Simulation summary

Crystal & Space group & Case & Functional & Remark & Result \\
\hline
vanadium sulfide (V₃S₂) & I4/mmm & - & HSE & - & electronic DOS in a window of about ±0.2 eV centered on the Fermi energy 0.536 states/eV per atom \\
IrRh3 & P4/mmm & - & r²SCAN & - & electronic DOS in a window of about ±0.2 eV centered on the Fermi energy 1.139 states/eV per atom; mean Fermi speed 5.127 10⁵ m/s; free-carrier plasma energy averaged over all directions 9.208 eV; ab-plane unscreened plasma frequency 9.311 eV; ħω_p,c 8.999 eV; directionally averaged resistivity–mean free path product 3.911 10⁻¹⁶ Ω m² \\
Cd-Cu compound Cd₂Cu & P4/mmm & - & r²SCAN & - & electronic DOS in a window of about ±0.2 eV centered on the Fermi energy 0.217 states/eV per atom; free-carrier plasma energy averaged over all directions 8.444 eV; ab-plane unscreened plasma frequency 8.524 eV; ħω_p,c 8.282 eV; directionally averaged resistivity–mean free path product 10.48 10⁻¹⁶ Ω m²; basal-plane ρλ 10.32 10⁻¹⁶ Ω m² \\
V6In2N & Fm-3m & - & DFT-LDA & - & electronic DOS in a window of about ±0.2 eV centered on the Fermi energy 0.969 states/eV per atom \\
Lu₂NBi & P4/nmm & cell parameters taken from La₂NBi & r2SCAN+SOC & - & electronic DOS in a window of about ±0.2 eV centered on the Fermi energy 0.071 states/eV per atom \\
HfTiMnPt & P4mm & - & HSE03 & - & electronic DOS in a window of about ±0.2 eV centered on the Fermi energy 0.426 states/eV per atom; mean Fermi speed 4.822 10⁵ m/s \\
Ba2SrNa & Pmmm & - & r²SCAN & - & electronic DOS in a window of about ±0.2 eV centered on the Fermi energy 1.063 states/eV per atom; mean Fermi speed 3.157 10⁵ m/s; free-carrier plasma energy averaged over all directions 2.555 eV; directionally averaged resistivity–mean free path product 28.42 10⁻¹⁶ Ω m² \\
calcium palladium aluminum silicide (CaPdAlSi₂) & I-4m2 & +3.6% equibiaxial strain in (100) & r²SCAN & - & electronic DOS in a window of about ±0.2 eV centered on the Fermi energy 0.204 states/eV per atom; E(ε) − E(0) 27.68 meV atom⁻¹; average of the two in-plane principal stresses (tension taken as positive) 6.697 GPa \\
Ti-In compound TiIn & Pmma & - & LDA (VWN) & doubtful: the average over energy may be far from the value at the Fermi level itself, and can even change the other way & electronic DOS in a window of about ±0.2 eV centered on the Fermi energy 1.147 states/eV per atom \\
HfVSi₂C₄ & P3m1 & - & GGA-PBEsol & - & electronic DOS in a window of about ±0.2 eV centered on the Fermi energy 0.275 states/eV per atom; stiffness matrix element C11 353.2 GPa; stiffness matrix element C12 119.3 GPa; stiffness matrix element C13 109.0 GPa; stiffness matrix element C33 373.1 GPa; stiffness matrix element C44 0.01 GPa \\
Cr2Mn3Al & P4/mmm & at 5 GPa & optB88-vdW & - & electronic DOS in a window of about ±0.2 eV centered on the Fermi energy 0.655 states/eV per atom \\
Fe-Ir-Rh compound FeIr₂Rh & I-4m2 & at 4 gigapascals & LAK & - & electronic DOS in a window of about ±0.2 eV centered on the Fermi energy 0.646 states/eV per atom; mean Fermi speed 4.095 10⁵ m/s; spin polarisation in the vicinity of the Fermi level 2.37 %; largest on-site spin moment 3.325 μB \\